crystal, case, theory, remark, shortest bond length between an S atom of the adsorbate and an Ni atom of the surface [Å]
"MeSH adsorbed on bare NiSi(010), in the setting Pnma, whose b is the shortest axis", "undissociated, 0.89 molecules/nm²", rev-vdW-DF2, "may include a relaxation of the slab itself; the thin slab distorts; the surface is metastable, as it has a lower form; at best metastable, as a reacted form is lower in r2SCAN+rVV10", 2.28